First-principles data

Zn2RuLa (P2_1/m, No. 11) by DFT (r2SCAN) → electrons per atom (filled shells, Zn 3d) 10, band centre from the Fermi level (filled shells, Zn 3d) -7.11 eV
FeCo2 (P-3m1) by DFT (r2SCAN) → net magnetic moment 2.22 μB/atom